DFT results

Task: estimate the r²SCAN+rVV10 result for NpTl4S4 (C2/m, No. 12).
Answer: calculated band gap 0.79 eV

Q: What does r2SCAN meta-GGA give for Ir2VNbCa (I-4m2, No. 119)?
A: The permittivity at 633 nm (ε1) is 6.1 and the permittivity at 633 nm (ε2) is 17.

Task: estimate the r2SCAN meta-GGA result for HfMgSc (P4/nmm, No. 129).
Answer: states at Fermi level with spin-orbit coupling 0.71 per eV per atom and cohesive energy with spin-orbit coupling 3.93 eV/atom

Q: What does r2SCAN meta-GGA give for Cr4Se3S3 (R3, No. 146)?
A: The electrons per atom (filled shells, Cr 3d) is 4.7, the band centre from the valence band top (filled shells, Cr 3d) is -2.37 eV, the electrons per atom (filled shells, Se 4p) is 4.6, the band centre from the valence band top (filled shells, Se 4p) is -2.93 eV, the electrons per atom (filled shells, S 3p) is 4.7 and the band centre from the valence band top (filled shells, S 3p) is -3.35 eV.

Task: estimate the r2SCAN meta-GGA result for Co4Ta4Si7 (I4/mmm, No. 139).
Answer: plasma frequency 2.38 eV, rms Fermi velocity 2.51 ×10⁵ m/s, resistivity times mean free path 24.4 ×10⁻¹⁶ Ω m², lowest plasma frequency 2.20 eV, highest plasma frequency 2.70 eV and resistivity times mean free path along best axis 22.2 ×10⁻¹⁶ Ω m²

Q: What does r2SCAN meta-GGA give for Cr2HoSi2 (I4/mmm, No. 139)?
A: The unscreened plasma energy of free electrons is 3.10 eV, the least unscreened plasma energy over polarisations is 2.66 eV, the lowest plasmon is 17.53 eV, the sunlight absorbed by an opaque piece is 51 %, the daylight through a 10 nm film is 24 % and the width of hyperbolic range is 0.00 eV.

Q: What does r²SCAN shifted to the HSE06 gap give for CrLaS3 (Pnma, No. 62)?
A: The refractive index at 589 nm (along a) is 3.74, the refractive index at 589 nm (along b) is 3.88 and the refractive index at 589 nm (along c) is 3.50.

Task: estimate the r2SCAN meta-GGA result for CuLaGe3 (Cmmm, No. 65).
Answer: absorption of a small sphere in water (400 to 700 nm) 16 μm²/μm³ and absorption of a small sphere in water (700 to 1350 nm) 4.4 μm²/μm³